Calculated properties

## MgIn2Bi in P4/mmm
PBEsol results
remark: doubtful
DOS near E_F (about ±0.4 eV): 0.449 states/eV per atom